| compound | method | remark | Allen–Feldman thermal conductivity κAF at 300 K [W m-1 K-1] | 300 K thermal diffusivity [mm²/s] |
|---|---|---|---|---|
| melt-quenched amorphous Si34.4Al1.8O48.5N15.3 | r2SCAN+rVV10 | a learned potential made the glass; this method failed its lab check; its conductivities tend to be low | 1.00 | 0.555 |
| melt-quenched amorphous HZO (Hf:Zr = 66:34) | r2SCAN+rVV10 | a learned potential made the glass; this method failed its lab check; its conductivities tend to be low | 0.873 | 0.347 |